Within PET-OMAD-S (machine-learned potential), Ta2TiSi2C5 (P3m1) (P3m1 order with 40% unlike pairs) is found to have a total energy minus that of the P3m1 configuration in which 20% of pairs are unlike of 60.49 meV atom⁻¹.
Al₃Ga₃In₂As₈ (P3m1) (P3m1 order with 30% unlike pairs) was studied in r2SCAN, where its total energy minus that of the P3m1 configuration in which 20% of pairs are unlike equals 0.061 meV atom⁻¹.
Within B3PW91, ZnMg₂CdS₄ (P3m1) (P3m1 order with 30% unlike pairs) (remark: doubtful: it includes the strain energy of another functional's geometry) is found to have a total energy minus that of the P3m1 configuration in which 20% of pairs are unlike of -0.265 meV atom⁻¹.
MoW₂SiC₄ (P3m1) (P3m1 order with 40% unlike pairs) was studied in optB88-vdW (remark: doubtful: it includes the strain energy of another functional's geometry), where its total energy minus that of the P3m1 configuration in which 20% of pairs are unlike equals 1.188 meV atom⁻¹.
Ga4NP2As (P3m1) (P3m1 order with 30% unlike pairs) was studied in rMS-RPBEl (remark: doubtful: it includes the strain energy of another functional's geometry), where its total energy minus that of the P3m1 configuration in which 20% of pairs are unlike equals 0.365 meV atom⁻¹.
Within HSE06, Hg₂CdMgSe₄ (P3m1) (P3m1 order with 30% unlike pairs) is found to have a total energy minus that of the P3m1 configuration in which 20% of pairs are unlike of 1.530 meV atom⁻¹.
Within PET-OMat-S (machine-learned potential), Hf2TiSiC4 (P3m1) (P3m1 order with 40% unlike pairs) is found to have a total energy minus that of the P3m1 configuration in which 20% of pairs are unlike of -45.52 meV atom⁻¹.
Within PET-OMat-S (machine-learned potential), NbMo2SiC4 (P3m1) (P3m1 order with 40% unlike pairs) is found to have a total energy minus that of the P3m1 configuration in which 20% of pairs are unlike of -6.380 meV atom⁻¹.
Y₂H₂BrI₃ (P-6m2) (P3m1 order with 15% unlike pairs) was studied in HSE06+D3, where its total energy minus that of the P3m1 configuration in which 20% of pairs are unlike equals 0.610 meV atom⁻¹.
Nb₂ZrSi₂C₅ (P3m1) (P3m1 order with 10% unlike pairs) was studied in PET-OMat-S (machine-learned potential), where its total energy minus that of the P3m1 configuration in which 20% of pairs are unlike equals -2.801 meV atom⁻¹.
Within HSE06, TiWSi₂C₄ (P3m1) (P3m1 order with 30% unlike pairs) (remark: doubtful: it includes the strain energy of another functional's geometry) is found to have a total energy minus that of the P3m1 configuration in which 20% of pairs are unlike of 48.59 meV atom⁻¹.
Hg₄MgS₅ (P6₃mc) was studied in SOGGA11-X (remark: doubtful: it includes the strain energy of another functional's geometry), where its total energy minus that of the P3m1 configuration in which 20% of pairs are unlike equals 0.137 meV atom⁻¹.
Within HSE06, Hf2ZrSiC4 (P3m1) (P3m1 order with 30% unlike pairs) is found to have a total energy minus that of the P3m1 configuration in which 20% of pairs are unlike of 0.432 meV atom⁻¹.
MoTaSi₂C₄ (P3m1) (P3m1 order with 10% unlike pairs) was studied in optB88-vdW (remark: doubtful: it includes the strain energy of another functional's geometry), where its total energy minus that of the P3m1 configuration in which 20% of pairs are unlike equals 11.14 meV atom⁻¹.